Task: estimate the rev-vdW-DF2 result for the band of the O-C stretch of CH3 bonded to O (mixed with the Si-O stretch of O bonded to C and Si; 8 modes per cell) on α-cristobalite SiO2(101) at a coverage of 4.9 OCH3 nm⁻² (A_cell = 1.6 nm²) (remark: such values missed their lab check in r2SCAN+rVV10).
Answer: harmonic wavenumber (intensity-weighted mean) 1102 cm-1

Q: What does r²SCAN+rVV10 give for the band of the antisymmetric Mo-Cl stretch of Cl bonded to Mo (mixed with the motion of the slab's own bonds; 2 modes per cell) at the reacting site after the step Si-H* + MoOCl4 → Si-MoOCl3* + HCl on Si(100)-(2×1), with one H on each dimer atom (1.2 nm² cell) (remark: the product may have lower forms; less sure, as it couples to atoms that were held)?
A: The harmonic wavenumber (intensity-weighted mean) is 378 cm-1 and the harmonic wavenumber with D in place of H is 377 cm-1.

Q: What does r²SCAN+rVV10 give for the band of the symmetric N-H stretch of hydrogen-bonded NH2 bonded to Si (one mode per cell) at the reacting site after the step N-H* + Hf(NMe2)4 → N-Hf(NMe2)3* + HNMe2 on a-Si3N4 surface (4.3 NH2 nm⁻², 4.3 NH nm⁻²) (A_cell = 1.2 nm²) (remark: such values missed their lab check in r2SCAN+rVV10; one small patch, and a learned potential made the glass; the product may have lower forms)?
A: The harmonic wavenumber is 3515 cm-1 and the harmonic wavenumber with D in place of H is 2541 cm-1.